First-principles data

Within r2SCAN+rVV10, Sr5LaTe6 in C2/m is found to have a distance between the nearest lanthanum and tellurium atoms of 3.26 angstrom and a distance between the nearest strontium and tellurium atoms of 3.31 angstrom.
triclinic Li4 Mn1 O12 V1 W2 in P1 was studied in r2SCAN+U, where its distance between the nearest vanadium and oxygen atoms equals 1.68 angstrom, its distance between the nearest tungsten and oxygen atoms equals 1.78 angstrom, its distance between the nearest manganese and oxygen atoms equals 1.91 angstrom and its distance between the nearest lithium and oxygen atoms equals 1.97 angstrom.
Within r2SCAN+U, orthorhombic Mn1 O6 Y3 in Cmc21 is found to have a distance between the nearest manganese and oxygen atoms of 1.86 angstrom and a distance between the nearest yttrium and oxygen atoms of 2.21 angstrom.
Within DFT (r2SCAN), tetragonal Nb1 Ti1 in P4/nmm is found to have a minimum Nb–Nb interatomic distance of 2.81 angstrom and a distance between the nearest titanium and niobium atoms of 2.84 angstrom.
hexagonal Ag3 Ca1 in P63/mmc was studied in DFT (r2SCAN), where its minimum Ag–Ag interatomic distance equals 2.90 angstrom and its distance between the nearest calcium and silver atoms equals 3.12 angstrom.
monoclinic Dy1 Na3 Nd2 Se6 in C2/m was studied in r2SCAN+rVV10, where its distance between the nearest dysprosium and selenium atoms equals 2.87 angstrom, its distance between the nearest neodymium and selenium atoms equals 2.95 angstrom and its distance between the nearest sodium and selenium atoms equals 3.00 angstrom.
Within DFT (r2SCAN), orthorhombic Al6 Ga2 Pt1 in Immm is found to have a distance between the nearest platinum and aluminum atoms of 2.51 angstrom and a distance between the nearest gallium and aluminum atoms of 2.61 angstrom.
orthorhombic B2 Li4 O6 Yb1 in Pnnm was studied in DFT (r2SCAN), where its distance between the nearest boron and oxygen atoms equals 1.38 angstrom, its distance between the nearest lithium and oxygen atoms equals 1.92 angstrom and its distance between the nearest ytterbium and oxygen atoms equals 2.34 angstrom.
triclinic C16H15N3S2 in P-1 was studied in r2SCAN+rVV10, where its distance between the nearest hydrogen and nitrogen atoms equals 1.05 angstrom, its distance between the nearest carbon and hydrogen atoms equals 1.08 angstrom, its distance between the nearest carbon and nitrogen atoms equals 1.30 angstrom, its minimum C–C interatomic distance equals 1.35 angstrom and its distance between the nearest carbon and sulfur atoms equals 1.66 angstrom.
tetragonal Cl12 Fe1 Rb4 Sb1 in P4/mmm was studied in r2SCAN+U+rVV10, where its distance between the nearest antimony and chlorine atoms equals 2.39 angstrom, its distance between the nearest iron and chlorine atoms equals 2.40 angstrom and its distance between the nearest rubidium and chlorine atoms equals 3.33 angstrom.
orthorhombic Cs1 Cu1 Gd1 S3 in Cmcm was studied in r2SCAN+rVV10, where its distance between the nearest copper and sulfur atoms equals 2.28 angstrom, its distance between the nearest gadolinium and sulfur atoms equals 2.72 angstrom and its distance between the nearest cesium and sulfur atoms equals 3.54 angstrom.
triclinic O8 Pa1 Ti2 U1 in P1 was studied in r2SCAN+U, where its distance between the nearest titanium and oxygen atoms equals 1.88 angstrom, its distance between the nearest protactinium and oxygen atoms equals 2.23 angstrom and its distance between the nearest uranium and oxygen atoms equals 2.23 angstrom.
rhombohedral Ho3 Li4 Tb1 Te8 in R-3m was studied in r2SCAN+rVV10, where its distance between the nearest lithium and tellurium atoms equals 3.01 angstrom, its distance between the nearest holmium and tellurium atoms equals 3.05 angstrom and its distance between the nearest terbium and tellurium atoms equals 3.07 angstrom.
Ca3CuAu in C2/m was studied in DFT (r2SCAN), where its minimum Cu–Cu interatomic distance equals 2.47 angstrom, its distance between the nearest calcium and copper atoms equals 2.83 angstrom and its distance between the nearest calcium and gold atoms equals 3.03 angstrom.
BaSrCuSi3 in Fmmm was studied in DFT (r2SCAN), where its distance between the nearest copper and silicon atoms equals 2.33 angstrom, its distance between the nearest strontium and silicon atoms equals 3.38 angstrom and its distance between the nearest barium and silicon atoms equals 3.40 angstrom.
Within DFT (r2SCAN), orthorhombic Co1 Ge2 La5 in Pnma is found to have a distance between the nearest lanthanum and cobalt atoms of 2.58 angstrom and a distance between the nearest lanthanum and germanium atoms of 3.13 angstrom.
tetragonal Br4 O1 Re1 in I4/m was studied in r2SCAN+rVV10, where its distance between the nearest rhenium and oxygen atoms equals 1.85 angstrom and its distance between the nearest rhenium and bromine atoms equals 2.46 angstrom.
Within DFT (r2SCAN), tetragonal Ca2 Cu1 Ni3 Sb4 in P-4m2 is found to have a distance between the nearest nickel and antimony atoms of 2.49 angstrom, a distance between the nearest copper and antimony atoms of 2.60 angstrom and a distance between the nearest calcium and antimony atoms of 3.31 angstrom.
Within r2SCAN+rVV10, C28H38Br2Cu2N2P2PtS2 in P-1 is found to have a distance between the nearest platinum and carbon atoms of 1.99 angstrom and a distance between the nearest copper and bromine atoms of 2.40 angstrom.
Within DFT (r2SCAN), monoclinic Ga4 Si2 Sr3 in C2/m is found to have a minimum Ga–Ga interatomic distance of 2.43 angstrom, a distance between the nearest gallium and silicon atoms of 2.44 angstrom and a distance between the nearest strontium and gallium atoms of 3.34 angstrom.
Within DFT (r2SCAN), rhombohedral Ho1 Na4 Sc3 Se8 in R-3m is found to have a distance between the nearest scandium and selenium atoms of 2.74 angstrom, a distance between the nearest holmium and selenium atoms of 2.82 angstrom and a distance between the nearest sodium and selenium atoms of 2.93 angstrom.
trigonal In1 Nb6 S8 in P-3 was studied in DFT (r2SCAN), where its distance between the nearest niobium and sulfur atoms equals 2.46 angstrom and its distance between the nearest indium and sulfur atoms equals 3.23 angstrom.
monoclinic F4 Hg1 Rb1 in C2/c was studied in DFT (r2SCAN), where its distance between the nearest mercury and fluorine atoms equals 2.03 angstrom and its distance between the nearest rubidium and fluorine atoms equals 2.77 angstrom.
Within DFT (r2SCAN), tetragonal Ca4 Sb1 Si1 in P4/mmm is found to have a distance between the nearest calcium and silicon atoms of 3.07 angstrom and a distance between the nearest calcium and antimony atoms of 3.22 angstrom.